Computed values

* CsCl-type ThTe (111)/hexagonal MoS2 (0001): r²SCAN+rVV10 shortest nearest-neighbor distance across the interface 2.84 angstrom, interfacial dipole energy -1.93 eV
* tetragonal ZrSiSe (001)/tetragonal TlInTe2 (110): r²SCAN+rVV10 shortest nearest-neighbor distance across the interface 3.54 angstrom, interfacial dipole energy 0.351 eV